First-principles data

crystal & space group & case & theory & result \\
\hline
lautite (CuAsS) & Pnma, orthorhombic & (100)-oriented surface, thickness t = 11.3 Å & LDA & electron affinity 4.37 eV \\
HgZnSe₂(112̄0) slab & P3m1, trigonal & thickness t = 8.3 Å & HSE06 & ionization potential 6.21 eV \\